First-principles data

r²SCAN gives WBa3O6 in R-3 a heat of formation of -2.91 eV/atom. r²SCAN predicts that an AgLaF4(101) slab in P4/mmm (9.9 Å thin film) has a calculated energy gap of 3.30 eV. r²SCAN gives the (001) surface of La2PtN2 in I4/mmm (12.6 Å film) a surface energy of 1.44 J/m^2. r²SCAN gives an InCu3(100) slab in I4/mmm (5.7 Å thin film) (remark: doubtful) a density of states within about 0.2 eV of the Fermi energy of 0.408 states/eV per atom.